SevenNet-l3i5 (machine-learned potential) gives Co2MoTa3 (No. 42) an E_form of -0.2 eV atom⁻¹.

PBE+rVV10L predicts that an ultrathin sheet of 2H-tungsten telluride (1L nanosheet) (remark: doubtful: it includes the strain energy of another functional's geometry) has an E_form of 0.0 eV atom⁻¹.